Crystal, Space group, Method, Result
orthorhombic RbPbPaS4 (rubidium lead protactinium sulfide), Imma, HSE06, calculated smallest valence-to-conduction band separation at the same k-point 2.20 eV; calculated Eg (with SOC) 1.78 eV; calculated direct band gap with SOC 1.97 eV
Ba4GeSeBr2, P2/m, r²SCAN+rVV10, "abs. cross section per particle volume (small sphere in water, 400–700 nm) 12 μm²/μm³; abs. cross section per particle volume (small sphere in water, 700–1350 nm) 6.0 μm²/μm³"